DFT results

compound	system	method	remark	E_f [eV]
pseudo-hollandite TlCr₅Se₈	Se_Cr× (site 1 of 3), pure-element reservoirs, 28-atom supercell	DFT (PBEsol)	doubtful: it relaxed to a cell whose proportions differ from the given one's by over 8%	2.28